Calculated properties

the reaction Ru(C6H6)* → Ru(cyclo[CCHCHCHCHCH])* + H* on Al-terminated RuAl(100) was studied in RPBE//rev-vdW-DF2, where its activation energy (E$_a$) relative to the adsorbed reactant state equals 2.36 eV.
Within r2SCAN+rVV10//rev-vdW-DF2, the reaction OH* → H* + O* on Rh(211) precovered with 7.5 O per nm² (1.07 nm² cell) (remark: the same calculation in rev-vdW-DF2 missed its lab check on clean surfaces' barriers; the slab's lower magnetic state isn't used) is found to have an activation energy (E$_a$) relative to the adsorbed reactant state of 1.36 eV, an E$_{TS}$ − E(separately adsorbed products) of 0.47 eV and a change in transition-state energy from the clean surface, with both energies relative to the gas of 0.86 eV.